Calculated properties

clean W(110) surface, reaction Hf(NO3)4 → HfN4O12* (with its ring open) at a full inhibitor layer of aniline (bound by aniline → C6H6N* + ½ H2; 2.0 per nm²), surface cell area 1.48 nm², p = 10 Pa by transition-state theory on optB88-vdW//r2SCAN+rVV10 (remark: not checked against measurements; from a constrained structure, not a true saddle; other bonds change too; with estimated vibrations) => lg(k$_{rev}$/s⁻¹), T = 250 °C -45.3
dried amorphous SiO2, with strained, exposed Si and 1.4 free OH per nm², reaction Ru(tmm)(CO)3 → Ru(tmm)(CO)2* + CO (Ru(tmm)(CO)3 = tricarbonyl(trimethylenemethane)ruthenium) at a full inhibitor layer of aniline (bound by aniline → C6H6N* + H*; 1.4 per nm²), 1.45 nm² cell by r2SCAN+rVV10 (remark: not checked against measurements; one patch of a glass that a learned potential made; the slab has a lower form) => energy change of reaction from isolated reactants to adsorbed products 0.67 eV, net reaction energy with reactants and products at infinite separation 0.80 eV
YPt2Si2 (space group P4/nmm), r2SCAN structure by LAK + Boltzmann transport with a constant relaxation time (remark: the same calculation in r2SCAN missed its lab check on Hall coefficients for a constant mean free path) => ordinary low-field Hall coefficient R$_H$ for B ∥ a at 295 K (negative for electrons) 1.49 ×10⁻¹⁰ m³/C, R$_H$ (ordinary, B → 0, B ∥ c, T = 295 K, negative if electron-like) 0.140 ×10⁻¹⁰ m³/C, ordinary Hall coefficient R$_0$ in the weak-field limit at 295 K, averaged over directions (negative for electron-like carriers) 1.04 ×10⁻¹⁰ m³/C
clean Mo(110) surface, F atom (bonded to W, and to Mo of the surface; one of 3 alike) of intact adsorbed WF6, θ = 0.89 nm⁻² by r2SCAN+rVV10 (remark: partly dissociated, with a bond stretched by over 18%; at best metastable, as a reacted form is lower) => length of the F–W bond 1.98 Å, length of the F-Mo bond to the substrate 2.20 Å, Δz above the uppermost heavy atom of the adsorbate-free surface 2.3 Å
[HfCl(OH)(H$_2$O)$_6$]2+ in water, dodecahedral ligand environment, total spin 0 by ωB97M-V/SMD//B3LYP-D4 with no outer waters => HOMO energy -10.715 eV, lowest unoccupied molecular orbital (LUMO) energy (state may be diffuse) 0.337 eV, ΔE$_{solv}$ (continuum model) -984.1 kJ/mol, dipole moment in the center-of-mass frame 15.74 D
amorphous In-Ga-Zn-O (In:Ga:Zn = 2:1:1), O atom (bonded to 1 In and 2 Zn at 1.89 to 2.07 Å), undefected host, quenched structure no. 7 by LAK on r2SCAN geometries (remark: such values missed their lab check; a learned potential made the glass) => C_Q(¹⁷O) 2.59 MHz
ZnInGaO4 (space group R3m), Zr on Zn's site, ordered model, charge +2, no free-carrier scattering, 1e20 defects/cm³, averaged over directions by r2SCAN + T-matrix and Boltzmann transport (remark: this method missed its lab check on dopants that give free carriers; the defect's scattering is probably a little low; the real, disordered material conducts heat much less well; probably a little high, from the phonon mesh) => relative lowering of the 300 K lattice thermal conductivity 12 %, extra thermal resistivity at T = 300 K 5.3 m K/kW
BO adsorbate on Si-terminated RhSi(011) with the MnP structure (lattice axes b < a < c) by rev-vdW-DF2 => adsorbate net charge from Bader charge analysis -0.55 e, work function shift on adsorption at 1 adsorbate per 1.58 nm² 0.12 eV, maximum harmonic vibrational wavenumber of the adsorbate 1276 cm^-1
rutile-phase TiO$_2$ containing 1 Mg and 2 Ta in place of Ti atoms per 16 formula units, energetically most favorable arrangement found, stress-free monoclinic cell (Cm), referred to ideal rutile axes with a ≤ b by PBEsol (remark: the same calculation in PBEsol on the r2SCAN+rVV10 structure missed its lab check; the rutile cell can't hold a distortion that may lower it) => ε$_∞$,aa 6.69, relative permittivity at optical frequencies for E ∥ b 6.69, clamped-ion dielectric constant in the c direction 7.89
gas-phase reaction PbCl3 → PbCl2 + Cl by a collision-limit estimate on CCSD(T)//PBE0-D3(BJ) (remark: not checked against measurements) => upper-bound log10 k(p→∞) at 200 °C, with k in s⁻¹ 6.3, upper-bound log10 k(p→∞) at 300 °C, with k in s⁻¹ 8.0, upper-bound log10 k(p→∞) at 400 °C, with k in s⁻¹ 9.3
Si(111), with one H on each top Si atom, etch step (*Si)GeH3 + HCl(g) → *SiH + GeH3Cl(g) (HCl breaking the last Ge-Si back bond), 1.15 nm² cell by transition-state theory on r2SCAN+rVV10 (remark: this method missed its lab check on barriers) => log10 of the rate in s⁻¹ at which a free site reacts over the barrier with the gas at 1 Torr, 25 °C -22.2, log10 of the rate in s⁻¹ at which a free site reacts over the barrier with the gas at 1 Torr, 250 °C -11.6, log10 of the rate in s⁻¹ at which a free site reacts over the barrier with the gas at 1 Torr, 600 °C -5.9, base-10 logarithm of the forward rate constant in s⁻¹ at 25 °C, with the adsorbed state as the initial state -15.2
clean Ru(0001) surface, band of the symmetric Si-C stretch of CH3 bonded to Ru and Si (mixed with the skeletal bend at Ru bonded to C, 9 Ru and Si; one mode per cell) at the reacting site before the step Cl* + SiMe3* → SiMe3Cl (earlier: SiMe3Cl dissociates at its bond to Cl), 1.0 nm² supercell by r2SCAN+rVV10 (remark: not checked against measurements) => infrared intensity per cell for polarization perpendicular to the surface 1.6 km/mol
bare AlN(10-10), surface Al atom (bonded to 3 N, and to C of the adsorbate; 0.1 Å below the adsorbate-free surface's top heavy atom) beside reacted SiMe4 (split into C3H9Si (on Al and N) and CH3 (on Al)), coverage 1.08 per nm² by r2SCAN ΔSCF on r2SCAN+rVV10 geometries (remark: its lab check passed, but had no case like this; its calibration, in a metal, may not carry over; other products may be lower) => BE(Al 2p3/2) relative to E$_{vac}$ of the surface prior to adsorption (single-line experimental calibration) 78.24 eV
bare rutile-phase TiO$_2$(110) slab, reaction Ti* + H(Me2amd)(g) → Ti(Me2amd)* + H* (on O) (Me2amd = N,N'-dimethylacetamidinate) at a top Ti atom (originally bonded to 5 O), surface unit cell of 1.15 nm² by rev-vdW-DF2//r2SCAN+rVV10 (remark: not checked against measurements; sensitive to the slab's thickness) => reaction energy ΔE for taking up the ligand -2.00 eV
V_O at the 180° domain wall parallel to (100) in the polar orthorhombic Pca2₁ phase of HfO$_2$, tetragonal mode in phase across the wall, in-register polar layers, +2 charge state, defect position (0.25, 0.25, 0.25) in nonpolar parent cell units, O site of coordination number 4, one defect every 51 Å² of wall, non-crossing wall motion (O within its cation tetrahedron) by LDA on r2SCAN+rVV10 geometries (remark: not checked against measurements; depends on the cell's width) => E$_b$ of the pristine domain wall (same wall area) 0.316 eV
interstitial O atom at the boundary between fcc Cu grains meeting on (1 -4 1)/(-11 -4 5), asymmetric Σ27, 35.4°, rank 48 among 91 sites, lowest MLIP energy first, solute density 1.23 nm⁻² by PBEsol + Landauer transport (remark: the same calculation in r2SCAN missed its lab check on pure metals' clean boundaries) => increase in resistance-area product over the clean boundary 0.153 fΩ m², Sharvin-corrected specific resistance 0.321 fΩ m², mean electron reflectivity 26.6 %, conductance per area from the Landauer formula 0.8314 ×10¹⁵ S/m²
product complex (PC) for the ligand exchange In(CH$_3$)$_3$(g) + BCl$_3$(g) → In(CH$_3$)$_2$Cl(g) + BCl$_2$CH$_3$(g), calculated as a singlet by r2SCAN-D4//ωB97X-D3(BJ) (remark: not checked against measurements) => enthalpy at 298 K with respect to the infinitely separated reactants -154.5 kJ/mol
interstitial H in an amorphous HfO$_2$ stack with W(110) electrodes on both sides and 6.2 extra O per nm², 1.2 Å from the outermost atomic plane of the electrode at interface 1, 8.8×10¹³ cm⁻² by HSE06 (remark: one site in one model; only its sign was checked against measurements) => electron injection barrier shift (positive = EWF increase) 0.01 eV
near-interfacial Sn-on-In defect (H added) in Al$_2$O$_3$ (amorphous) on In$_2$O$_3$(001) (bixbyite), in the bixbyite In$_2$O$_3$ region, d = 0.9 Å from interface 1 by HSE06 (remark: one site in one model; not checked against measurements) => reaction energy of defect passivation against H$_2$ molecules, with E$_F$ half the band gap below the conduction band edge of bixbyite-structured In$_2$O$_3$ (negative for an exothermic reaction) -1.56 eV
clean Si0.75Ge0.25(001)-2×1, band of the bend of SiH bonded to two Cl and Si (the higher in wavenumber of 2 such; one mode per cell) at the reacting site after the step SiH2Cl2(g) → SiHCl2* + H* (at the two atoms of one dimer (bare Si and bare Si)), 2.4 nm² supercell by r2SCAN+rVV10 (remark: the product may have lower forms) => harmonic frequency 779 cm^-1
Al(N(CH3)2)(Me-amd) adsorbed on Al/Co-terminated CoAl(110), Me-amd: N,N'-dimethylacetamidinate by rev-vdW-DF2 => adsorbate C–C bond length 1.49 Å
wurtzite zinc(II) oxide (space group P6$_3$mc), N incorporated on the O sublattice neighboring the O vacancy, charge 0, spin 1/2, about Cs symmetry, nucleus: Zn with 3 O at 1.94 to 1.95 Å, with the most spin, mean of 2 alike by DD-PBE0 on HSE06 geometries (remark: this charge is never the stable one) => ⁶⁷Zn electric quadrupole coupling e²qQ/h 38.5 MHz, N↑ − N↓ in the atom's Voronoi cell 0.183 electrons
tetragonal (P42/nmc) HfO2 with In on 6.25% of the cation sites and Nb on 6.25% of the cation sites, stress-free, one quasi-random Hf28In2Nb2O64 cell by r2SCAN (remark: not checked against measurements; the tetragonal cell is distorted, and is tetragonal only on average) => average high-frequency dielectric constant ε$_∞$ 4.77
orthorhombic disilicon dinitride oxide (space group Cmc2$_1$), Re incorporated on the Si sublattice by HSE06 => d$_{NN}$(Re–O) at q = -1 1.85 Å, displacement of Re from the lattice site in charge state -1 0.31 Å, d$_{NN}$(Re–O) at q = -2 1.70 Å, displacement of Re from the lattice site in charge state -2 0.75 Å, d$_{NN}$(Re–N) at q = -3 1.65 Å, displacement of Re from the lattice site in charge state -3 0.99 Å
gas-phase reaction HfI4 + Si(NH2)3 → HfI3 + SiI(NH2)3, second reactant: a molecular model of a K centre, which is a threefold Si with an unpaired electron; surface modeled: silicon nitride by PW6B95-D3(BJ)//ωB97X-D3(BJ) (remark: not checked against measurements; the pair has a much lower bound form, so the molecule may stay on the site instead; strong spin-orbit coupling is left out) => ΔH of reaction at 298 K 13.8 kJ/mol
amorphous In-Ga-Zn-O (In:Ga:Zn = 5:1:3), mean spectrum of 32 random O atoms, pristine structure, 1 eV smearing, energy scale set by matching the ZnO peak to experiment by LAK with a full core hole on r2SCAN geometries (remark: such values missed their lab check; a learned potential made the glass) => leading-edge position of the O K-edge XAS at σ$_{abs}$ = 0.25 Mb 531.63 eV, O K-edge absorption centroid position in the 528–548 eV window 538.37 eV, energy position E$_{max}$ of the only O K-edge XAS maximum 533.8 eV
CpTiCl3* + AlH$_2$* → CpTiCl2* + AlH$_2$Cl* on the Al-terminated γ-TiAl(110) surface by rev-vdW-DF2 (remark: this method puts whole depositions too far uphill; a bond is so stretched that an adsorbate may be little more than its pieces) => ΔE$_{rxn}$ (species adsorbed separately) -1.33 eV
amorphous oxide of Ga and Zn in the atomic ratio 1:2, H atom (nearest O at 0.977 and 2.46 Å; its O has Ga at 1.91 Å (which has 4 O), Zn at 1.99 Å (4 O), Zn at 2.46 Å (5 O)) at interstitial H (charge 0; as a hydroxyl; nearest metals Ga at 2.4 Å, Zn at 2.5 Å, Ga at 2.6 Å, Zn at 2.7 Å and Zn at 2.8 Å) by LAK on r2SCAN geometries (remark: not checked against measurements; a learned potential made the glass; this form is never the stable one in HSE06) => ¹H a$_{iso}$ -10.7 MHz, weakest principal hyperfine coupling to the hydrogen-1 nucleus 3.9 MHz, principal hyperfine parameter A$_{ii}$ of ¹H (second largest in magnitude) -13.9 MHz, principal ¹H hyperfine coupling constant of greatest magnitude -22.1 MHz
gas-phase ion-pair formation e⁻ + Hf(MeCp)Me(OMe) → Hf(MeCp)Me⁺ + OCH3⁻ + e⁻ by ωB97M-V//ωB97X-D3(BJ) (remark: not checked against measurements) => thermochemical reaction threshold ΔE(0 K) 9.66 eV
aqueous conversion of [TeO(C2O4)(OH)3]⁻ (distorted octahedral, singlet, ligand bound by 2 carboxyl O) to [Te(C2O4)(OH)5]⁻ (octahedral, singlet, ligand bound by 1 carboxyl O), balanced by liquid water; ligand, in any protonation state: oxalate by r2SCAN-D4/SMD//B3LYP-D4 with no outer waters (remark: not checked against measurements) => standard Gibbs energy difference (products − reactants) at 25 °C 12.3 kJ/mol
β-Si$_3$N$_4$(0001) (6.0 NH$_2$/nm², 6.0 NH/nm²), C atom (in C4H10AlO; bonded to H, O and 2 C) of the adsorbed product of the step N-H* + AlMe2(OiPr) → N-AlMe(OiPr)* + CH4, θ = 0.67 nm⁻² by r2SCAN ΔSCF on r2SCAN+rVV10 geometries (remark: not checked against measurements; the product may have lower forms) => C 1s CLS (zero at C attached to H, O and 2 C in gas-phase Me2AlOiPr) -1.67 eV, initial-state part of the C 1s shift (relative to C bonded to H, O and 2 C in gaseous AlMe2(OiPr)) -0.60 eV, final-state (screening) part of the C 1s shift (relative to C bonded to H, O and 2 C in gaseous AlMe2(OiPr)) -1.07 eV
ferroelectric o-phase (Pca21) Hf$_{0.5}$Zr$_{0.5}$O$_2$ (001) layer between two grounded Mo (110) contacts, 8 cation planes thick, ordered alloy, bcc Mo strained to fit the film, abrupt single-domain model, polarization counted from cubic fluorite, polarized from bottom to top, with one O vacancy in the outermost layer at the bottom interface, one per 79 Å², neutral cell by PBEsol with a finer k-mesh on r2SCAN+rVV10 geometries (remark: not checked against measurements) => vacancy formation energy E$_f$ (O$_2$ reference at 0 K, no correction) 4.19 eV